* bare monoclinic HfO2(001), C atom (bonded to H and 2 C) of intact adsorbed hexafluoroacetylacetone (enol), coverage 0.95 per nm²: HSE06 ΔSCF on r2SCAN+rVV10 geometries (remark: not checked against measurements; the surface is metastable, as it has a lower form; at best metastable, as a reacted form is lower; a bond of the surface opens) C 1s core-level shift relative to C bonded to H and 2 C in gas-phase Hhfac -1.35 eV
* hydroxylated (0001) surface of wurtzite ZnO with 5.6 bridging OH groups per nm², C atom (in C6H15InN; bonded to 2 H, N and C) of the adsorbed product of the step O-H* + InMe2(dmp) → O-InMe(dmp)* + CH4 (dmp = 3-dimethylaminopropyl), coverage 0.92 per nm²: r2SCAN ΔSCF on r2SCAN+rVV10 geometries (remark: not checked against measurements; the slab has an unscreened polarization field; the product may have lower forms) core-level C 1s binding-energy shift (relative to C bonded to 2 H, N and C in gaseous InMe2(dmp)) -2.02 eV, initial-state part of the C 1s shift (relative to C bonded to 2 H, N and C in gaseous InMe2(dmp)) -1.03 eV, final-state (screening) part of the C 1s shift (relative to C bonded to 2 H, N and C in gaseous InMe2(dmp)) -0.99 eV
* α-cristobalite SiO2(101) with 4.9 single silanols per nm², C atom (in C9H23HfN2O; bonded to 3 H and C; one of 4 alike) of the adsorbed product of the step O-Hf(NEtMe)3* + iPrOH → O-Hf(NEtMe)2(OiPr)* + HNEtMe (earlier: Hf(NEtMe)4 binds at O-H and loses NEtMe as HNEtMe), coverage 0.61 per nm²: HSE06 ΔSCF on r2SCAN+rVV10 geometries (remark: not checked against measurements; the product may have lower forms) C 1s XPS binding-energy shift relative to C bonded to 3 H and C in gaseous propan-2-ol, mean over 2 such atoms -0.74 eV
* clean m-ZrO₂(-111), C atom (bonded to H and 3 F) of intact adsorbed CHF3, coverage 0.75 per nm²: PBEsol ΔSCF on r2SCAN+rVV10 geometries (remark: not checked against measurements; less sure, as electrons probably drifted into a level that the hole pulls down) C 1s core-electron binding energy shift (ΔCEBE) from C attached to H and 3 F in gaseous CHF₃ -1.30 eV
* bare Cu2O(111), C atom (in CH3; bonded to 3 H, and to Cu of the surface) of reacted Hf(MeCp)2Me(OMe) (split into C13H17HfO (on O) and CH3 (on Cu)), coverage 0.81 per nm²: r2SCAN ΔSCF on r2SCAN+rVV10 geometries (remark: not checked against measurements; another termination may be more stable; the surface is metastable, as it has a lower form; includes a rearrangement of the slab; other products may be lower) core-level C 1s binding-energy shift (relative to C bonded to 3 H and Hf in gaseous Hf(MeCp)2Me(OMe)) -0.23 eV, initial-state part of the C 1s shift (relative to C bonded to 3 H and Hf in gaseous Hf(MeCp)2Me(OMe)) 1.41 eV, final-state (screening) part of the C 1s shift (relative to C bonded to 3 H and Hf in gaseous Hf(MeCp)2Me(OMe)) -1.64 eV
* C (Fd-3m, cubic), substitutional Mo, charge +2, atom: C with 4 C at 1.53 to 1.62 Å and 1 Mo at 2.17 Å, 2.2 Å from the defect: HSE06 ΔSCF on r2SCAN geometries (remark: such values missed their lab check; one k-point can split like atoms by about 0.3 eV) C 1s core-level shift relative to the perfect crystal 2.53 eV
* amorphous Al₂O₃ surface with F at an areal density of 7.2 atoms/nm², C atom (bonded to 3 C and Pt) of intact adsorbed Pt(MeCp)Me3, coverage 0.90 per nm²: r2SCAN ΔSCF on r2SCAN+rVV10 geometries (remark: not checked against measurements; one small patch, and a learned potential made the glass; the surface is metastable, as it has a lower form) core-level C 1s binding-energy shift (relative to C bonded to 3 C and Pt in gaseous Pt(MeCp)Me3) 0.78 eV, initial-state part of the C 1s shift (relative to C bonded to 3 C and Pt in gaseous Pt(MeCp)Me3) 1.62 eV, final-state (screening) part of the C 1s shift (relative to C bonded to 3 C and Pt in gaseous Pt(MeCp)Me3) -0.84 eV
* bare AlN(10-10), C atom (bonded to 3 H and C) of adsorbed Pt(MeCp)Me3 (with a ligand detached from its metal), coverage 1.08 per nm²: r2SCAN ΔSCF on r2SCAN+rVV10 geometries (remark: not checked against measurements; partly dissociated, with a bond stretched by over 18%) core-level C 1s binding-energy shift (relative to C bonded to 3 H and C in gaseous Pt(MeCp)Me3) -0.69 eV, initial-state part of the C 1s shift (relative to C bonded to 3 H and C in gaseous Pt(MeCp)Me3) 0.49 eV, final-state (screening) part of the C 1s shift (relative to C bonded to 3 H and C in gaseous Pt(MeCp)Me3) -1.18 eV
* Si₃N₄(0001) (β phase, NH₂: 6.0 nm⁻², NH: 6.0 nm⁻²), C atom (in C7H9Ru; bonded to H, 2 C and Ru; one of 4 alike) of the adsorbed product of the step N-H* + Ru(EtCp)2 → N-Ru(EtCp)* + EtCpH, coverage 0.67 per nm²: r2SCAN ΔSCF on r2SCAN+rVV10 geometries (remark: not checked against measurements; the product may have lower forms) core-level C 1s binding-energy shift (relative to C bonded to H, 2 C and Ru in gaseous Ru(EtCp)2, the lower in binding energy of 2 such) -1.15 eV, initial-state part of the C 1s shift (relative to C bonded to H, 2 C and Ru in gaseous Ru(EtCp)2, the lower in binding energy of 2 such) -0.29 eV, final-state (screening) part of the C 1s shift (relative to C bonded to H, 2 C and Ru in gaseous Ru(EtCp)2, the lower in binding energy of 2 such) -0.86 eV
* bare Ir(111), C atom (in C9H15Pt; bonded to H, 2 C and Pt; one of 2 alike) of the adsorbed product of the step Pt(MeCp)Me3 → C9H15Pt* + H* (Pt(MeCp)Me3 dissociates at a C-H bond of the ring's methyl), coverage 0.98 per nm²: RPBE ΔSCF on r2SCAN+rVV10 geometries (remark: not checked against measurements; the product may have lower forms) core-level C 1s binding-energy shift (relative to C bonded to H, 2 C and Pt in gaseous Pt(MeCp)Me3, C-C 1.43 Å, C-Pt 2.33 Å, after adding the adsorbate-free surface's work function) 0.10 eV
* hydroxylated β-Ga2O3(010), with 5.8 terminal OH and 5.8 bridging OH per nm², C atom (in C4H10AlO; bonded to 3 H and C; one of 2 alike) of the adsorbed product of the step O-H* + AlMe2(OiPr) → O-AlMe(OiPr)* + CH4, coverage 0.73 per nm²: HSE06 ΔSCF on r2SCAN+rVV10 geometries (remark: not checked against measurements; the product may have lower forms) C 1s CLS (zero at C attached to 3 H and C in gas-phase Me2AlOiPr) -0.55 eV
* (2×1)-reconstructed Ge(100) surface with one Ge–OH and one Ge–H per dimer, all Ge–OH on the same side of the row, C atom (in C8H24N4Ta; bonded to 3 H and N; one of 8 alike) of the adsorbed product of the step O-H* + Ta(NMe2)5 → O-Ta(NMe2)4* + HNMe2, coverage 0.78 per nm²: PBEsol ΔSCF on r2SCAN+rVV10 geometries (remark: not checked against measurements; the product may have lower forms) C 1s XPS binding-energy shift relative to C bonded to 3 H and N in gas-phase pentakis(dimethylamino)tantalum -0.49 eV
* Ru(0001)-p(2×2)-O (θ = 1/4, hcp sites), C atom (in C8H20N2Si; bonded to 2 H, N and C; C-N 1.50 Å, C-C 1.52 Å; one of 2 alike) of reacted SiH2(NEt2)2 (split into C8H20N2Si (on O and Ru) and 2 × H (on Ru)), coverage 0.57 per nm²: r2SCAN ΔSCF on r2SCAN+rVV10 geometries (remark: not checked against measurements; other products may be lower) core-level C 1s binding-energy shift (relative to C bonded to 2 H, N and C in gaseous SiH2(NEt2)2, after adding the adsorbate-free surface's work function) -0.55 eV, initial-state part of the C 1s shift (relative to C bonded to 2 H, N and C in gaseous SiH2(NEt2)2, after adding the adsorbate-free surface's work function) 1.41 eV, final-state (screening) part of the C 1s shift (relative to C bonded to 2 H, N and C in gaseous SiH2(NEt2)2, after adding the adsorbate-free surface's work function) -1.96 eV
* unterminated 4H-SiC(11-20) surface, C atom (in C4H12NSi; bonded to 3 H and Si; one of 2 alike) of reacted SiMe3(NMe2) (split into C4H12NSi (on C and Si) and CH3 (on Si)), coverage 0.93 per nm²: HSE06 ΔSCF on r2SCAN+rVV10 geometries (remark: not checked against measurements; other products may be lower) ΔBE(C 1s) vs. C bonded to 3 H and 1 Si in Me3SiNMe2(g) 0.38 eV
* pristine Cu(100), C atom (bonded to 2 H, C and S) of intact adsorbed EtSH, coverage 0.99 per nm²: RPBE ΔSCF on r2SCAN+rVV10 geometries (remark: not checked against measurements) core-level C 1s binding-energy shift (relative to C bonded to 2 H, C and S in gaseous EtSH, after adding the adsorbate-free surface's work function) -1.62 eV
* ZB GaAs, substitutional C on the As site complexed with substitutional Te on the As site, charge 0, atom: C with 4 Ga at 2.02 to 2.05 Å, part of the defect: r2SCAN ΔSCF (remark: such values missed their lab check; one k-point can split like atoms by about 0.3 eV) C 1s BE shift referenced to the carbon-on-arsenic defect with charge -1 0.28 eV, initial-state term of ΔEB(C 1s) (reference: C on the As site, defect charge -1) 0.28 eV, final-state component of the C 1s CLS (vs. C_As with q = -1) 0.00 eV
* bare (110) surface of rutile SnO₂, C atom (in C9H17HfN2; bonded to 3 H and N; C-N 1.41 Å) of reacted HfCp(NMe2)3 (split into C9H17HfN2 (on O) and C2H6N (on Sn)), coverage 0.78 per nm²: r2SCAN ΔSCF on r2SCAN+rVV10 geometries (remark: not checked against measurements; other products may be lower) C 1s binding energy shift vs. C bound to 3 H and N in HfCp(NMe2)3 vapor 1.19 eV, C 1s core-level shift in the initial-state approximation, referenced to C bonded to 3 H and N in gaseous tris(dimethylamido)cyclopentadienylhafnium 2.63 eV, final-state contribution to the C 1s core-level shift relative to C bonded to 3 H and N in gas-phase HfCp(NMe2)3 -1.44 eV
* pristine Mo(110), C atom (bonded to 2 H and 2 C; C-C 1.52 to 1.53 Å) of intact adsorbed BuPO3H2, coverage 0.65 per nm²: RPBE ΔSCF on r2SCAN+rVV10 geometries (remark: not checked against measurements) core-level C 1s binding-energy shift (relative to C bonded to 2 H and 2 C in gaseous BuPO3H2, 1.52 and 1.52 Å from its heavy neighbours, after adding the adsorbate-free surface's work function) -1.24 eV
* bare anatase TiO2(101), C atom (bonded to 2 O and C) of intact adsorbed CF3COOH, coverage 0.86 per nm²: HSE06 ΔSCF on r2SCAN+rVV10 geometries (remark: not checked against measurements; less sure, as electrons probably drifted into a level that the hole pulls down) chemical shift ΔEb of the carbon 1s binding energy relative to carbon bonded to 2 oxygen atoms and to carbon in CF₃COOH vapour -1.15 eV
* pristine Pt(111), C atom (in C2H6Si; bonded to 3 H and Si; one of 2 alike) of the adsorbed product of the step SiMe3* → SiMe2* + Me* (earlier: SiMe3(NMe2) dissociates at its bond to NMe2), coverage 0.94 per nm²: PBEsol ΔSCF on r2SCAN+rVV10 geometries (remark: not checked against measurements; the program warned about the relaxation's electronic state; the product may have lower forms) core-level C 1s binding-energy shift (relative to C bonded to 3 H and Si in gaseous SiMe3(NMe2), after adding the adsorbate-free surface's work function) -0.42 eV
* SiO₂ on (1-100)-oriented SiC (4H polytype), added C atom (bonded to 3 C at 1.41 to 1.55 Å; 0.9 Å into the 4H-SiC from the interface) at interstitial C (charge 0; 0.9 Å into the 4H-SiC from the interface) in a stack: PBEsol ΔSCF on HSE06 geometries (remark: atoms' shifts narrowly missed their lab check; one small model of the interface; includes a wider rearrangement of the stack; atoms move off their sites) C 1s XPS peak shift toward higher binding energy relative to the mean line inside defect-free 4H-SiC 2.15 eV, C 1s core-level shift in the initial-state approximation, relative to the average for atoms inside the 4H-SiC in the absence of the defect 2.43 eV, C 1s final-state shift with respect to the mean line in the interior of pristine 4H-SiC -0.28 eV
* clean a-InGaZnO₄ slab, C atom (in C2H6N; bonded to 3 H and N; C-N 1.48 Å; one of 2 alike) of the adsorbed product of the step Hf(NMe2)3* → Hf(NMe2)2* + NMe2* (earlier: Hf(NMe2)4 dissociates at its bond to NMe2), coverage 0.86 per nm²: r2SCAN ΔSCF on r2SCAN+rVV10 geometries (remark: not checked against measurements; one small patch, and a learned potential made the glass; the product may have lower forms) carbon 1s core-electron binding-energy shift relative to C bonded to 3 H and N in gaseous Hf(NMe2)4, averaged over 8 such atoms 0.65 eV, initial-state contribution to the C 1s core-level binding-energy shift relative to C bonded to 3 H and N in gaseous Hf(NMe2)4, averaged over 8 such atoms 1.75 eV, ΔEFS for C 1s relative to C bonded to 3 H and N in gaseous Hf(NMe2)4, mean of 8 such atoms -1.10 eV
* pristine Ta(110), C atom (bonded to 3 H and C) of intact adsorbed acetic acid, coverage 0.81 per nm²: RPBE ΔSCF on r2SCAN+rVV10 geometries (remark: not checked against measurements; at best metastable, as a reacted form is lower) EB(C 1s) + Φ(adsorbate-free surface) − EB(C 1s, C bonded to 3 H and C in AcOH gas) -1.35 eV
* clean Si-Co-Si trilayer-terminated CoSi₂(111), C atom (bonded to 3 H and N; one of 2 alike) of intact adsorbed SiH3(NMe2), coverage 0.91 per nm²: RPBE ΔSCF on r2SCAN+rVV10 geometries (remark: not checked against measurements; at best metastable, as a reacted form is lower) core-level C 1s binding-energy shift (relative to C bonded to 3 H and N in gaseous SiH3(NMe2), after adding the adsorbate-free surface's work function) -0.64 eV